DFT-r2SCAN run on YSiBrF4 (P21/m), (102) surface finished: surface energy = 0.23 J/m²
DFT-r2SCAN run on La6BiS7 (#146), (01-12) facet finished: surface energy = 0.68 J/m²
DFT-r2SCAN run on Fe3Pt (#71), (110) facet finished: surface energy = 2.22 J/m²
DFT-PBEsol run on BaHg5 (#191), (10-12) facet finished: surface energy = 0.44 J/m²
r2SCAN+rVV10 run on TlHg2Cl5 (#11), (001) facet finished: surface energy = 0.22 J/m²
r2SCAN+rVV10 run on AgOCN (P21/m), (001) surface finished: surface energy = 0.37 J/m²
DFT-r2SCAN run on PON (phosphorus oxynitride) (#155), (10-11) facet (remark: may be polar) finished: surface energy = 1.61 J/m²
DFT-r2SCAN run on Cu2AuVSe4 (#111), (001) facet finished: surface energy = 0.39 J/m²
DFT-r2SCAN run on HgGaAlSiAs4 (P222), (101) surface finished: surface energy = 0.62 J/m²
DFT-r2SCAN run on Hf3CuBe2Ge3 (#189), (10-10) facet finished: surface energy = 2.01 J/m²
r2SCAN+rVV10 run on Cs6SBr (#12), (10-1) facet (remark: perhaps lowered by a distortion) finished: surface energy = 0.13 J/m²
DFT-r2SCAN run on HfSnO4 (P21/c), (11-1) surface finished: surface energy = 1.54 J/m²
r2SCAN+rVV10 run on NOF3 (trifluoramine oxide) (#160), (21-31) facet finished: surface energy = 0.06 J/m²
DFT-r2SCAN run on Mg4B6O12S (#217), (310) facet (remark: may be polar) finished: surface energy = 1.40 J/m²
r2SCAN+rVV10 run on SF4 (sulfur tetrafluoride) (#43), (111) facet finished: surface energy = 0.09 J/m²
DFT-r2SCAN run on TiIrPt6BeSi (#107), (118) facet finished: surface energy = 2.08 J/m²
DFT-r2SCAN run on Mg4As2Te (#227), (211) facet finished: surface energy = 0.74 J/m²
DFT-r2SCAN run on CuZnS2 (#156), (11-20) facet finished: surface energy = 0.54 J/m²
DFT-r2SCAN run on RaZnCl2F2 (#36), (021) facet finished: surface energy = 0.32 J/m²
DFT-r2SCAN run on AgScSe2 (#166), (10-11) facet finished: surface energy = 0.40 J/m²
DFT-r2SCAN run on Cu2AuPSe4 (#121), (001) facet finished: surface energy = 0.26 J/m²
DFT-r2SCAN run on Nb19Ge5 (#147), (3-2-12) facet finished: surface energy = 2.19 J/m²
r2SCAN+rVV10 run on (ClF4)(BF4) (#38), (031) facet (remark: perhaps lowered by a distortion) finished: surface energy = 0.21 J/m²
r2SCAN+rVV10 run on WSbI (#186), (0001) facet (remark: may be polar) finished: surface energy = 0.39 J/m²